compound; system; functional; remark; result
clean platinum (111) surface; ordered monolayer of the phosphonic acid C11H25O3P (R-PO(OH)2 → RPO3H* + ½ H2, R = undecyl), 5 molecules per nm², 1 per cell; rev-vdW-DF2; "not checked against measurements; includes a rearrangement of the surface"; "reaction energy per molecule relative to the uncoated surface and gas-phase molecules (negative = favorable) -1.64 eV; area-normalized reaction energy with respect to the uncoated substrate and the vapor (negative values favorable) -8.2 eV/nm²"
clean rutile SnO2(110); ordered monolayer of the carboxylic acid C13H23F3O2 (R-COOH → RCOO* + H*, R = 12,12,12-trifluorododecyl, H* on a surface anion), 4.66 molecules per nm², 2 per cell; r2SCAN+rVV10 on rev-vdW-DF2 geometries; "not checked against measurements; sensitive to the slab's thickness; not every molecule is bonded to the surface; protons moved, so the layer isn't quite the equation's product"; reaction energy per molecule relative to the uncoated surface and gas-phase molecules (negative = favorable) -3.05 eV